We ran WC on Zr2Nb2Ge3 [C2/m] and found that its D(E) averaged from about 0.2 eV below to about 0.2 eV above E_F is 0.438 states/eV per atom. We ran DFT (r2SCAN) on MnFe4Co4Ni [P4mm] (-1.5% uniaxial strain along [110]) and found that its D(E) averaged from about 0.2 eV below to about 0.2 eV above E_F is 0.832 states/eV per atom, its spin polarisation in the vicinity of the Fermi level is -56.16 % and its maximum spin magnetic moment on a single atom is 3.073 μ_B.